Simulation summary

At the ωB97M-V//ωB97X-D3(BJ) level, the gas-phase dissociation [(TaF5)2]⁺ → TaF5⁺ + TaF5 (remark: not checked against measurements) shows a reaction energy for dissociation at 0 K of 1.55 eV. According to PBEsol ΔSCF on r2SCAN+rVV10 geometries, a surface As atom (bonded to 3 Ga; level with the surface's top heavy atom; one of 6 alike) of bare GaAs(110) surface (remark: its calibration, in a metal, may not carry over) has an As 3d5/2 core ionization energy (vacuum-level reference, calibrated using one measured peak) of 45.57 eV. According to ωB97M-V//ωB97X-D3(BJ), the Br⁻ + CHFCl dissociation channel of the weakly bound gas-phase adduct CHFClBr⁻ (remark: not checked against measurements) has a reaction energy for dissociation at 0 K of 0.49 eV. According to r2SCAN+rVV10, a slab model of the orthorhombic Pca21 ZrO2 (011) surface (free-standing, 8 cation layers) (polar c axis, F⁻ adsorption on the positive face and H⁺ adsorption on the negative face, 1 of each per 38 Å² surface cell) (remark: not checked against measurements) has a surface energy γ (mean of both faces, relative to the crystal and free HF at 0 K) of 1.2 J/m², an energy measured from the monoclinic (P21/c) bulk and a reservoir of free HF at 0 K of 392.9 meV per cation and a ΔE_bulk of the parent phase relative to the m-phase (P21/c) of 34.8 meV per cation. At the r2SCAN ΔSCF on r2SCAN+rVV10 geometries level, a Ru atom (bonded to H and 10 C) of intact adsorbed (2,4-dimethylpentadienyl)(ethylcyclopentadienyl)ruthenium on dehydrated a-SiO2 surface carrying free OH groups (1.4 per nm²) alongside strained, exposed Si atoms (at a coverage of 0.69/nm²) (remark: not checked against measurements; one small patch, and a learned potential made the glass; the surface is metastable, as it has a lower form; less sure for a transition metal in a compound) shows a core-level Ru 3d5/2 binding-energy shift (relative to Ru bonded to 10 C in gaseous Ru(EtCp)(dmpd)) of 1.97 eV, an initial-state part of the Ru 3d5/2 shift (relative to Ru bonded to 10 C in gaseous Ru(EtCp)(dmpd)) of 2.62 eV and a final-state (screening) part of the Ru 3d5/2 shift (relative to Ru bonded to 10 C in gaseous Ru(EtCp)(dmpd)) of -0.65 eV. At the DFT-r2SCAN level, C (space group Fd-3m, No. 227) (uniaxial tension along [100] superimposed on a constant hydrostatic pressure of 8 GPa, other stress components relaxed, stress and strain relative to the hydrostatic state) shows a volume strain ε_V in tension at ε = 1% of 0.8 %, a volume strain ε_V in tension at ε = 2.5% of 2.0 %, a volume strain ε_V in tension at ε = 5% of 4.1 %, a volume strain ε_V in tension at ε = 7.5% of 6.4 %, a volume strain ε_V in tension at ε = 10% of 8.6 % and a volume strain ε_V in tension at ε = 12.5% of 11.1 %. At the HSE06-D3//r2SCAN+rVV10 level, HNMe2 adsorbed on fluorinated wurtzite ZnO(10-10), with 11.9 F per nm² (undissociated, 0.75 molecules/nm²) (remark: not checked against measurements; the surface is metastable, as it has a lower form; a bond of the surface opens) shows an adsorption energy (negative if bound) of -1.50 eV. At the scalar-relativistic Hartree-Fock level, the isolated neutral P–Sb diatomic system (energies in the center-of-mass system, collision at zero impact parameter, lowest state found) (remark: not checked against measurements) shows a minimum interatomic separation R_min in a collision at 1000 eV of 0.567 Å. At the DFT-r2SCAN level, an O atom (bonded to 2 In and 2 Ga; to 2 In and 1 Ga without the defect; 3.79 Å from the defect) at interstitial H (charge -1; as a hydroxyl; nearest metals Ga at 2.3 Å, Ga at 2.5 Å, In at 2.7 Å, Ga at 2.9 Å and In at 3.1 Å) in amorphous indium gallium oxide with an atomic In:Ga ratio of 1:2 (remark: such values missed their lab check; a learned potential made the glass; metals trap two of the electrons, and in HSE06 such forms are almost never as stable as charge +1) shows a ¹⁷O NMR quadrupolar coupling parameter C_Q of 1.72 MHz and an EFG asymmetry parameter η of 0.56. According to B3LYP-D4/C-PCM, the second intermediate in the aqueous cleavage of the Si-Si bond of SiF2-Si on an edge of a ten-atom cage cut from silicon and capped with H, as on a (100) face (a cluster model of silicon) by HF2⁻ (3 further explicit waters, etchant at 1 mol/L, associative path; at this point: with the bond broken and a new group on the center) has a Si–Si_LG distance (LG: leaving group) of 3.754 Å. At the LAK level, Lu2ReC2 (space group Pnma) (r2SCAN structure, axes b < a < c) shows a Sharvin conductance per unit area through the (111) plane of 0.322 ×10¹⁵ S/m². According to r2SCAN + Boltzmann transport with a constant mean free path, C15 Al2Ca (space group Fd-3m, No. 227) (structure optimized with r2SCAN) (remark: not checked against measurements) has a three-axis average of the transverse orbital MR at a field-mean free path product of 100 T nm of 1.6 %, a three-axis average of the transverse orbital MR at a field-mean free path product of 1000 T nm of 46 %, a three-axis-averaged longitudinal orbital magnetoresistance at Bλ = 100 T·nm of 0.69 % and a three-axis-averaged longitudinal orbital magnetoresistance at Bλ = 1000 T·nm of 13 %.